Computed values

PET-OMat-S (machine-learned potential) gives rhombohedral RbCrF6 (R-3) a mean atomic volume of 17 Å^3/atom.